Calculated properties

Crystal; Case; Theory; Remark; Thermodynamically stable charge state with EF at the valence band maximum of amorphous InGa3Zn2O8 [e]; Stable charge state with the Fermi level at the conduction band minimum of a-InGa3Zn2O8 [e]
Zn_Al near the a-Al2O3/a-InGa3Zn2O8 interface; 2.0 Å deep in the a-Al2O3 layer measured from interface 2, bonded to 4 O; HISS; "one site in one model; shallow levels aren't counted"; 1; -1
near-interfacial O_i defect in an a-HfO2/a-InGa3Zn2O8 stack; at a depth of 3.1 Å in amorphous HfO2 from interface 1, bonded to 1 Hf + 2 O for q = +2 and to 4 Hf for q = -2; r²SCAN; "one site in one model; shallow levels aren't counted; includes a wider rearrangement of the stack; the defect moves or rebonds away from this site; its depth differs with its charge"; 2; -2